DFT results

Mo₂Ru₃W [P-6m2, No. 187] by SevenNet-0 (machine-learned potential) (remark: without LO-TO splitting) → highest Γ-point phonon frequency 208 1/cm
Bi₂CN₂O₂ [P6₃/mmc, No. 194] by GGA-PBEsol (remark: without LO-TO splitting) → highest Γ-point phonon frequency 2173 1/cm